Computed values

Crystal; Symmetry; Case; Theory; Remark; Surface energy [J m-2]
InZrF5; Cmce; (201) facet; r2SCAN; -; 0.3
CsMoOBr3F2; P-1; (10-2) facet; r2SCAN+rVV10; -; 0.1
(C2H6)(CH4)(HCl)2(PClF2); P1; (001) surface; r2SCAN+rVV10; perhaps lowered by a distortion; 0.1
Nd3MoCr2B12; C2/m; (110) surface; r2SCAN; -; 2.4
Zn4Si10O23F2; P21212; (001) facet; r2SCAN; perhaps lowered by a distortion; 1.1
NaBaNb2O6; Fm-3m; (211) facet; r2SCAN; -; 1.3
NaCa2SbO; P4/mmm; (101) facet; r2SCAN+rVV10; -; 0.9
Lu2Sc4SiS5; Cmcm; (110) surface; r2SCAN; -; 1.2
Cu5CdSn2Te4Se4; P-42m; (112) surface; PBEsol; -; 0.4
Hf2O; Pnnm; (101) surface; r2SCAN; -; 2.0
LiAuGa2; Fm-3m; (211) surface; r2SCAN; -; 0.5
NaMgBrCl2; Pnma; (010) facet; r2SCAN; -; 0.2
ordered Ba0.5Ca0.5Tl3; P4/mmm; (113) facet; r2SCAN; -; 0.4